Calculated properties

| Formula | Space group | Case | Method | Remark | Result |
|---|---|---|---|---|---|
| hexagonal BaPt₂In | P6₃/mmc | Sr_Ba, sublattice concentration 1/8 | DFT (r2SCAN) | doubtful | DOS near EF (about ±0.4 eV) 0.364 states/eV per atom |
| monoclinic FeCo₃B₄ | Cm | - | DFT (PBEsol) | - | density ρ 7.544 g/cm^3; avg. NN distance rNN 1.957 angstrom; a 5.533 angstrom; b lattice parameter 6.095 angstrom; c-axis length 3.857 angstrom; conventional unit cell angle β 111.0 ° |
| 2H-YCuO₂ | P6₃/mmc | Li_Cu, sublattice concentration 1/8 | vdW-DF3-opt1 | doubtful: it includes the strain energy of another functional's geometry | substitution energy -2.07 eV |
| tetragonal Sr₂Cu₃NiAs₄ | P4̄m2 | - | hybrid DFT (HSE06) | - | DOS near EF (about ±0.4 eV) 0.318 states/eV per atom |
| triclinic PdPtSe₂O₆ | P1̄ | - | rev-vdW-DF2 | - | bulk modulus B 30 GPa |
| monoclinic NbMo₂Se₆ | Cm | 2D form, 1 layer thick | rVV10 | - | E_vac − EF 5.49 eV |
| tetragonal Ti₄CSb₂ (0 0 1) surface | I4/mmm | film 7.0 angstroms in thickness | DFT (r2SCAN) | - | E_vac − EF 3.60 eV |
| hexagonal AgZn₅ | P6̄2m | neutral Bᵢ, 36 atoms/cell | OFR2 | - | DOS near EF (about ±0.4 eV) 0.221 states/eV per atom |
| monoclinic CaSn₃GeO₉ | C2 | - | PBEsol+D3(BJ) | doubtful: it includes the strain energy of another functional's geometry | E_f -1.75 eV per atom |
| rhombohedral Ba₂NF (101̄0) surface | R3̄m | film 5.7 angstroms in thickness | DFT (PBEsol) | - | surface formation energy 0.56 J/m^2 |
| monoclinic Fr₂Na₃Br₅ | C2/m | - | PET-MAD-S 1.6 (machine-learned potential) | - | bulk modulus B 15 GPa |
| monoclinic Ca₂Ag₃In₂ (1 0 0) surface | C2/m | film 5.1 angstroms in thickness | PET-OMAD-S (machine-learned potential) | - | surface formation energy 0.66 J/m^2 |